Simulation summary

At the PBEsol+DMFT at 600 K with a fixed double counting, paramagnetic level, Sr2CoRh (P2/m) (double counting: fixed, bands: pbesol, kelvin: 600) shows a paramagnet's gap by DMFT of 0.0 eV, a mass enhancement by DMFT of 2.61, an electronic heat capacity coefficient γ by DMFT, per formula unit of 41.1 mJ/(mol K²), a paramagnet's largest lasting local moment along one axis by DMFT of 1.15 μB and a largest instantaneous local moment along one axis by DMFT of 1.65 μB.
At the r²SCAN+DMFT at 600 K with a fixed double counting, paramagnetic level, K3Na2Hf3Ti4Te14 (P-3m1) (double counting: fixed, bands: r2scan, kelvin: 600) shows a paramagnet's gap by DMFT of 0.0 eV, a paramagnet's largest lasting local moment along one axis by DMFT of 1.00 μB and a largest instantaneous local moment along one axis by DMFT of 1.71 μB.
According to r²SCAN+DMFT at 600 K with a fixed double counting, paramagnetic, Mn3C (P6322) (double counting: fixed, bands: r2scan, kelvin: 600) has a paramagnet's gap by DMFT of 0.0 eV, a lasting local moment by DMFT of 2.24 μB and a largest instantaneous local moment along one axis by DMFT of 2.87 μB.
According to PBEsol+DMFT at 600 K with a fixed double counting, paramagnetic, V2Mn2C (P4/nmm) (double counting: fixed, bands: pbesol, kelvin: 600) has a paramagnet's gap by DMFT of 0.0 eV, a mass enhancement by DMFT of 1.93, an electronic heat capacity coefficient γ by DMFT, per formula unit of 18.7 mJ/(mol K²), a paramagnet's largest lasting local moment along one axis by DMFT of 1.28 μB and a largest instantaneous local moment along one axis by DMFT of 2.44 μB.
According to PBEsol+DMFT at 600 K with a fixed double counting, paramagnetic, KFe3 (R-3m) has a paramagnet's gap by DMFT of 0.0 eV, a largest instantaneous local moment along one axis by DMFT of 2.58 μB and a paramagnet's largest lasting local moment along one axis by DMFT of 2.20 μB.
According to r²SCAN+DMFT at 600 K with a fixed double counting, paramagnetic, Mn3Fe2SiC (Fd-3m) (double counting: fixed, bands: r2scan, kelvin: 600) has a paramagnet's gap by DMFT of 0.0 eV.
According to r²SCAN+DMFT at 600 K with a fixed double counting, paramagnetic, Ni2Co2SeS7 (P1) has a paramagnet's gap by DMFT of 0.0 eV and a paramagnet's largest lasting local moment along one axis by DMFT of 0.70 μB.
According to PBEsol+DMFT at 600 K with U = 5.9 eV and a fixed double counting, paramagnetic, Ti5CrIn2 (I4/mcm) (u: 5.9, double counting: fixed, bands: pbesol, kelvin: 600) has a paramagnet's gap by DMFT of 0.0 eV, a mass enhancement by DMFT of 1.40, an electronic heat capacity coefficient γ by DMFT, per formula unit of 29.5 mJ/(mol K²), a paramagnet's largest lasting local moment along one axis by DMFT of 0.31 μB and a largest instantaneous local moment along one axis by DMFT of 2.13 μB.
According to PBEsol+DMFT at 600 K with a fixed double counting, paramagnetic, FePd2Be3 (P4/mmm) (double counting: fixed, bands: pbesol, kelvin: 600) has a paramagnet's gap by DMFT of 0.0 eV, a mass enhancement by DMFT of 2.61, an electronic heat capacity coefficient γ by DMFT, per formula unit of 33.4 mJ/(mol K²), a paramagnet's largest lasting local moment along one axis by DMFT of 1.24 μB and a largest instantaneous local moment along one axis by DMFT of 1.95 μB.
At the r²SCAN+DMFT at 600 K with a fixed double counting, paramagnetic level, NbV5Au2 (P-4m2) (double counting: fixed, bands: r2scan, kelvin: 600) shows a paramagnet's gap by DMFT of 0.0 eV, a mass enhancement by DMFT of 1.45, an electronic heat capacity coefficient γ by DMFT, per formula unit of 60.5 mJ/(mol K²), a paramagnet's largest lasting local moment along one axis by DMFT of 0.53 μB and a largest instantaneous local moment along one axis by DMFT of 1.97 μB.
According to r²SCAN+DMFT at 600 K with a fixed double counting, paramagnetic, MnPd4Ag (P4/mmm) (double counting: fixed, bands: r2scan, kelvin: 600) has a paramagnet's gap by DMFT of 0.0 eV, a paramagnet's largest lasting local moment along one axis by DMFT of 4.15 μB and a largest instantaneous local moment along one axis by DMFT of 4.23 μB.
According to r²SCAN+DMFT at 600 K with a fixed double counting, paramagnetic, Hf3VRu8Ge4 (Pm-3m) (double counting: fixed, bands: r2scan, kelvin: 600) has a paramagnet's gap by DMFT of 0.0 eV, a paramagnet's largest lasting local moment along one axis by DMFT of 0.87 μB and a largest instantaneous local moment along one axis by DMFT of 1.87 μB.